Calculated properties

We ran r2SCAN+rVV10 on rescaled rev-vdW-DF2 geometries on a substitutional I atom in the top layer of Ru(0001) (I displaced from the lattice site after relaxation) (remark: the same calculation in rev-vdW-DF2 missed its lab check on pure metals) and found that its substitution energy ΔE<sub>sub</sub> (I source: HI gas minus 0.5 H<sub>2</sub>, Ru sink: solid Ru) is -1.14 eV and its segregation energy ΔE<sub>seg</sub> referenced to a like site 4.2 Å beneath the surface (negative values favour this site) is -5.03 eV.
When silicon incorporated at one Al lattice site 5.7 Å beneath the NiAl(100) surface (Al-terminated) is calculated with r2SCAN+rVV10 on rescaled rev-vdW-DF2 geometries (remark: the same calculation in rev-vdW-DF2 missed its lab check on pure metals; the clean slab may be magnetic), the substitutional energy of Si at the Al site (μ_Si and μ_Al from the pure solids) is 0.37 eV.
When substitutional Mo at a top-layer Si site of Co/Si-terminated CoSi<sub>2</sub>(110) (Mo displaced from the lattice site after relaxation) is calculated with rev-vdW-DF2 (remark: this method missed its lab check on pure metals), the substitutional energy of Mo at the Si site (μ_Mo and μ_Si from the pure solids) is 1.40 eV and the segregation energy ΔE<sub>seg</sub> referenced to a like site 3.8 Å beneath the surface (negative values favour this site) is 0.66 eV.
We ran BEEF-vdW on rescaled rev-vdW-DF2 geometries on a substitutional S atom in the top layer of Al(111) (S displaced from the lattice site after relaxation) (remark: the same calculation in rev-vdW-DF2 missed its lab check on pure metals; metastable, as the impurity lies lower away from the site) and found that its incorporation energy of S in place of Al (vs. gaseous H<sub>2</sub>S less H<sub>2</sub> for S, crystalline Al for the removed atom) is -0.92 eV and its segregation energy ΔE<sub>seg</sub> referenced to a like site 4.7 Å beneath the surface (negative values favour this site) is -1.52 eV.
When Cl in place of one Ni atom 5.0 Å below the Ni/Si-terminated NiSi(010) surface (axes b < a < c) is calculated with RPBE on rescaled rev-vdW-DF2 geometries (remark: the same calculation in rev-vdW-DF2 missed its lab check on pure metals), the substitutional defect formation energy E<sub>f</sub> (Cl source: gaseous HCl − ½ H<sub>2</sub>, Ni sink: ferromagnetic solid Ni) is 5.63 eV.
We ran rev-vdW-DF2 on platinum incorporated at one Al lattice site 4.0 Å beneath the Al<sub>3</sub>Ta(110) surface (Al-terminated) (remark: this method missed its lab check on pure metals) and found that its substitutional energy of Pt at the Al site (μ_Pt and μ_Al from the pure solids) is 0.00 eV.
We ran RPBE on rescaled rev-vdW-DF2 geometries on As in place of one Al atom 5.8 Å below the Al-terminated RuAl(100) surface (remark: the same calculation in rev-vdW-DF2 missed its lab check on pure metals) and found that its E<sub>subst</sub> for As replacing Al, with μ(As) = E(AsH<sub>3</sub>, gas) − (3/2)E(H<sub>2</sub>, gas) and μ(Al) = E(solid Al) per atom is 0.31 eV.
When N in place of one Ni atom 4.0 Å below the ferromagnetic Ni(111) surface (N relaxes off the site) is calculated with RPBE on rescaled rev-vdW-DF2 geometries (remark: the same calculation in rev-vdW-DF2 missed its lab check on pure metals), the ΔE for host + NH<sub>3</sub>(g) → host with N replacing one Ni + 3/2 H<sub>2</sub>(g) + Ni(s, ferromagnetic) is 2.98 eV.
We ran rev-vdW-DF2 on Pt substituting for one Mo atom at a depth of 1.5 Å in Si-terminated Mo<sub>3</sub>Si(110) (Pt displaced from the lattice site after relaxation) (remark: this method missed its lab check on pure metals) and found that its substitutional energy of Pt at the Mo site (μ_Pt and μ_Mo from the pure solids) is 0.26 eV and its segregation energy ΔE<sub>seg</sub> referenced to a like site 4.1 Å beneath the surface (negative values favour this site) is -0.83 eV.
We ran RPBE on rescaled rev-vdW-DF2 geometries on Ge replacing one Si atom at a depth of 3.1 Å in Ni-terminated δ-Ni<sub>2</sub>Si(100) (indexed with b < a < c) (remark: the same calculation in rev-vdW-DF2 missed its lab check on pure metals; the clean slab may be magnetic) and found that its substitutional energy of Ge at the Si site (μ_Ge and μ_Si from the pure solids) is 0.79 eV.
We ran RPBE on r2SCAN geometries on Al on Zr's site in amorphous Cu50Zr50 (mean over sites) (remark: not checked against measurements; a learned potential made the glass; only 1 site gave a value) and found that its substitution energy with bulk Al and bulk Zr as reference states is -0.42 eV.
We ran r2SCAN+rVV10 on rescaled rev-vdW-DF2 geometries on Pt in place of one Cu atom in the top plane of the Cu(110) surface (remark: the same calculation in rev-vdW-DF2 missed its lab check on pure metals) and found that its substitutional energy of Pt at the Cu site (μ_Pt and μ_Cu from the pure solids) is -0.36 eV and its segregation energy ΔE<sub>seg</sub> referenced to a like site 3.7 Å beneath the surface (negative values favour this site) is 0.28 eV.
We ran r2SCAN+rVV10 on rescaled rev-vdW-DF2 geometries on O in place of one Si atom in the top plane of the Mo/Si-terminated tetragonal MoSi2(110) surface (O relaxes off the site) (remark: the same calculation in rev-vdW-DF2 missed its lab check on pure metals) and found that its incorporation energy of O in place of Si (vs. gaseous H<sub>2</sub>O less H<sub>2</sub> for O, crystalline Si for the removed atom) is 0.03 eV and its segregation energy ΔE<sub>seg</sub> referenced to a like site 4.5 Å beneath the surface (negative values favour this site) is -3.88 eV.
We ran BEEF-vdW on rescaled rev-vdW-DF2 geometries on a substitutional I atom in the top layer of Ti(0001) (I displaced from the lattice site after relaxation) (remark: the same calculation in rev-vdW-DF2 missed its lab check on pure metals; magnetic, but relaxed without spin; metastable, as a structure with a displaced host atom lies lower) and found that its substitution energy ΔE<sub>sub</sub> (I source: HI gas minus 0.5 H<sub>2</sub>, Ti sink: solid Ti) is -2.14 eV.
When phosphorus incorporated at one Al lattice site 1.1 Å beneath the Al<sub>3</sub>Ti(110) surface (Al-terminated) is calculated with RPBE on rescaled rev-vdW-DF2 geometries (remark: the same calculation in rev-vdW-DF2 missed its lab check on pure metals), the E<sub>subst</sub> for P replacing Al, with μ(P) = E(PH<sub>3</sub>, gas) − (3/2)E(H<sub>2</sub>, gas) and μ(Al) = E(solid Al) per atom is -0.24 eV and the segregation energy ΔE<sub>seg</sub> referenced to a like site 4.0 Å beneath the surface (negative values favour this site) is 0.22 eV.
We ran BEEF-vdW on rescaled rev-vdW-DF2 geometries on Cl in place of one Si atom in the top plane of the Si-terminated ZrSi2(021) surface (axes c < a < b, Cl relaxes off the site) (remark: the same calculation in rev-vdW-DF2 missed its lab check on pure metals) and found that its substitution energy ΔE<sub>sub</sub> (Cl source: HCl gas minus 0.5 H<sub>2</sub>, Si sink: solid Si) is -1.74 eV and its segregation energy ΔE<sub>seg</sub> referenced to a like site 5.6 Å beneath the surface (negative values favour this site) is -3.98 eV.
When As in place of one Si atom 0.7 Å below the Si/Ti-terminated TiSi(210) surface (axes b < c < a) is calculated with RPBE on rescaled rev-vdW-DF2 geometries (remark: the same calculation in rev-vdW-DF2 missed its lab check on pure metals), the E<sub>subst</sub> for As replacing Si, with μ(As) = E(AsH<sub>3</sub>, gas) − (3/2)E(H<sub>2</sub>, gas) and μ(Si) = E(solid Si) per atom is -0.59 eV and the segregation energy ΔE<sub>seg</sub> referenced to a like site 5.0 Å beneath the surface (negative values favour this site) is -0.59 eV.
We ran rev-vdW-DF2 on C substituting for one Ti atom at a depth of 5.1 Å in Si/Ti-terminated Ti<sub>5</sub>Si<sub>3</sub>(0001) (C displaced from the lattice site after relaxation) (remark: this method missed its lab check on pure metals) and found that its substitutional incorporation energy (C supplied by gaseous CH<sub>4</sub> minus 2 H<sub>2</sub>, displaced Ti going to crystalline Ti) is 3.24 eV.
When indium incorporated at one Si lattice site 1.4 Å beneath the NiSi<sub>2</sub>(111) surface (Si-terminated) is calculated with rev-vdW-DF2 (remark: this method missed its lab check on pure metals; metastable, as the impurity lies lower away from the site), the E<sub>subst</sub> for In replacing Si, with μ(In) = E(InH<sub>3</sub>, gas) − (3/2)E(H<sub>2</sub>, gas) and μ(Si) = E(solid Si) per atom is -0.87 eV and the segregation energy ΔE<sub>seg</sub> referenced to a like site 4.6 Å beneath the surface (negative values favour this site) is 0.37 eV.
When tantalum incorporated at one Si lattice site 0.6 Å beneath the Si-terminated (111) surface of TiSi<sub>2</sub> (C54) (shortest axis a, longest axis c) is calculated with r2SCAN+rVV10 on rescaled rev-vdW-DF2 geometries (remark: the same calculation in rev-vdW-DF2 missed its lab check on pure metals; the clean surface is partly reconstructed), the substitutional energy of Ta at the Si site (μ_Ta and μ_Si from the pure solids) is 2.35 eV and the segregation energy ΔE<sub>seg</sub> referenced to a like site 4.4 Å beneath the surface (negative values favour this site) is 0.82 eV.
We ran rev-vdW-DF2 on indium incorporated at one Si lattice site 1.9 Å beneath the NbSi<sub>2</sub>(10-12) surface (Si-terminated) (remark: this method missed its lab check on pure metals; not fully relaxed) and found that its E<sub>subst</sub> for In replacing Si, with μ(In) = E(InH<sub>3</sub>, gas) − (3/2)E(H<sub>2</sub>, gas) and μ(Si) = E(solid Si) per atom is -0.03 eV and its segregation energy ΔE<sub>seg</sub> referenced to a like site 4.1 Å beneath the surface (negative values favour this site) is 0.22 eV.
We ran rev-vdW-DF2 on zinc incorporated at one Si lattice site 1.9 Å beneath the TaSi<sub>2</sub>(10-12) surface (Si-terminated) (remark: this method missed its lab check on pure metals) and found that its substitutional energy of Zn at the Si site (μ_Zn and μ_Si from the pure solids) is 1.30 eV and its segregation energy ΔE<sub>seg</sub> referenced to a like site 4.2 Å beneath the surface (negative values favour this site) is 0.29 eV.
When substitutional Pd at a top-layer Al site of the Al/Sc-terminated Al<sub>3</sub>Sc(111) surface is calculated with RPBE on rescaled rev-vdW-DF2 geometries (remark: the same calculation in rev-vdW-DF2 missed its lab check on pure metals), the substitutional energy of Pd at the Al site (μ_Pd and μ_Al from the pure solids) is -0.66 eV and the segregation energy ΔE<sub>seg</sub> referenced to a like site 4.9 Å beneath the surface (negative values favour this site) is 0.25 eV.
When Hf_Al in γ-TiAl(110) (Al termination, depth 5.5 Å) (indices in the basis of the four-atom cell's lattice vectors) is calculated with rev-vdW-DF2 (remark: this method missed its lab check on pure metals), the substitutional energy of Hf at the Al site (μ_Hf and μ_Al from the pure solids) is 1.37 eV.